Computed values

- Ga3Al2BAs6 [P3m1], Ge substituting for Al (Ge_Al) (site 1 of 2), 1 in 6: PBEsol (remark: doubtful) net spin magnetic moment per cell 0.353 μB, maximum local spin moment 0.039 μB
- SrAgBiSe3 [P21/m], Hf substituting for Bi, 1 in 4: HISS net spin magnetic moment per cell 1 μB, maximum local spin moment 0.310 μB